vdW-DF-cx gives GeSi2N4 (space group #6) ((001)-plane biaxial strain: +1%) an orientationally averaged effective hole mass (harmonic average) of 1.127 m₀.
DFT-LDA predicts that Pb2ZrHfO6 (space group #160) has an orientationally averaged effective hole mass (harmonic average) of 0.716 m₀.
r2SCAN meta-GGA predicts that AsAlO3 (space group #160) has an orientationally averaged effective hole mass (harmonic average) of 1.450 m₀.
GGA-PBE predicts that an atomically thin sheet of W2SSe3 has an orientationally averaged effective hole mass (harmonic average) of 0.446 m₀.
DFT-LDA gives MnTi2SnO6 (space group #146) (remark: doubtful) an orientationally averaged effective hole mass (harmonic average) of 1.903 m₀.
PBE+D3(BJ) predicts that trigonal Se (space group P3221) (+2.25% shear strain between [1-100] and [0001]) has an orientationally averaged effective hole mass (harmonic average) of 0.208 m₀, an E(ε) − E(0) of 1.449 meV atom⁻¹ and a τ_shear of 0.840 GPa. In experiments on unstrained Se (trigonal, P3121), the hole mass is 1.4 m_e (density-of-states).
GGA-PBE predicts that InGa2N3 (space group I-4m2) (+1% uniaxial strain along [001]) has an orientationally averaged effective hole mass (harmonic average) of 0.161 m₀, an E(ε) − E(0) of 0.481 meV atom⁻¹ and a tension-positive uniaxial stress of 1.306 GPa.
PBE+D3 predicts that MgZn4CdTe6 (space group #5) has an orientationally averaged effective hole mass (harmonic average) of 0.217 m₀.
GFN1-xTB (tight binding) predicts that SnSi5C6 (space group #8) (under biaxial strain of -3% in the (001) plane, other dimensions fixed) has an orientationally averaged effective hole mass (harmonic average) of 0.789 m₀, an E(ε) − E(0) of 34.62 meV atom⁻¹ and a ⟨σ_∥⟩ (tension positive) of -17.14 GPa.
GGA-PBE gives BiAlO3 (space group #160) (keeping the BiFeO3 lattice) an orientationally averaged effective hole mass (harmonic average) of 1.417 m₀.
PBE+D3(BJ) gives Al2PAs (space group #160) (uniaxially strained by +3% along [0001], zero transverse strain) an orientationally averaged effective hole mass (harmonic average) of 0.264 m₀.
GGA-PBEsol predicts that Sc3GaAlN5 (space group #8) has an orientationally averaged effective hole mass (harmonic average) of 0.455 m₀, a Hill-averaged shear modulus G_H of 139.3 GPa, a polycrystalline Young's modulus (Hill) of 343.6 GPa, a Poisson's ratio (Voigt–Reuss–Hill average) of 0.233 and a polycrystalline longitudinal sound velocity of 9.072 km/s.
GGA-PBE predicts that ZnSiO3 (space group #44) (uniaxial [010] strain of -3%) has an orientationally averaged effective hole mass (harmonic average) of 0.979 m₀, an E(ε) − E(0) of 7.361 meV atom⁻¹ and a tension-positive uniaxial stress of -8.480 GPa.
GGA-PBE gives β-Sn3N4 (space group P63/m) (remark: doubtful: the gap is so narrow that the bands may be inverted) an orientationally averaged effective hole mass (harmonic average) of 2.914 m₀.
GGA-PBE gives BaSrTi2O6 (space group #25) (remark: doubtful) an orientationally averaged effective hole mass (harmonic average) of 1.252 m₀.
GGA-PBE predicts that monoclinic AlNbO4 (space group #12) ((100)-plane biaxial strain: +1.5%) (remark: doubtful) has an orientationally averaged effective hole mass (harmonic average) of 3.166 m₀.
r2SCAN meta-GGA predicts that CsSr2AsCl2 (space group #187) has an orientationally averaged effective hole mass (harmonic average) of 0.898 m₀.
GGA-PBEsol gives Ga2Al2PAs3 (space group #8) (uniaxial [100] strain of +1%) an orientationally averaged effective hole mass (harmonic average) of 0.178 m₀, an E(ε) − E(0) of 0.780 meV atom⁻¹ and a tension-positive uniaxial stress of 1.246 GPa.
GGA-PBEsol gives ScLuAl2O6 (space group P-3m1) an orientationally averaged effective hole mass (harmonic average) of 1.122 m₀.
GGA-PBEsol predicts that Ga3AlP4 (space group #156) (uniaxial [0001] strain of -1%) has an orientationally averaged effective hole mass (harmonic average) of 0.298 m₀, an E(ε) − E(0) of 1.152 meV atom⁻¹ and a tension-positive uniaxial stress of -1.739 GPa.
WC predicts that YTaO4 (space group #115) has an orientationally averaged effective hole mass (harmonic average) of 1.323 m₀.
TASK gives Ge2SSe (space group R-3m) (remark: doubtful: the gap is so narrow that the bands may be inverted) an orientationally averaged effective hole mass (harmonic average) of 0.030 m₀.
GGA-PBEsol predicts that Sc3In2N5 (space group #166) ((0001)-plane biaxial strain: -1.2%) has an orientationally averaged effective hole mass (harmonic average) of 0.402 m₀, an E(ε) − E(0) of 5.104 meV atom⁻¹ and a ⟨σ_∥⟩ (tension positive) of -5.672 GPa.
r2SCAN meta-GGA gives high quartz (SiO2) (remark: doubtful) an orientationally averaged effective hole mass (harmonic average) of 2.655 m₀.
PBE+D3 gives AlInGa2S6 (space group #146) (uniaxial [11-20] strain of +3%) an orientationally averaged effective hole mass (harmonic average) of 0.644 m₀, an E(ε) − E(0) of 4.801 meV atom⁻¹ and a tension-positive uniaxial stress of 2.626 GPa.
GGA-PBE predicts that La3YO6 (space group #148) (remark: doubtful) has an orientationally averaged effective hole mass (harmonic average) of 2.101 m₀.
GGA-PBE gives PbSi2N4 (space group I-42d) (remark: doubtful) an orientationally averaged effective hole mass (harmonic average) of 2.304 m₀.
rev-vdW-DF2 predicts that GaAl2As3 (space group Imm2) (+3% biaxial strain in the (001) plane) has an orientationally averaged effective hole mass (harmonic average) of 0.154 m₀.
optB88-vdW gives SbInSe2Te (space group #160) (remark: doubtful: the gap is so narrow that the bands may be inverted) an orientationally averaged effective hole mass (harmonic average) of 0.348 m₀.
r2SCAN meta-GGA gives PbTiO3 (space group #38) (keeping the PbZrO3 lattice) an orientationally averaged effective hole mass (harmonic average) of 0.710 m₀.
GGA-PBEsol gives PbSrNF (space group R3m) (on the lattice of BaSrNF) an orientationally averaged effective hole mass (harmonic average) of 1.444 m₀.
optB88-vdW gives Al3AsSb2 (space group I-4m2) an orientationally averaged effective hole mass (harmonic average) of 0.187 m₀.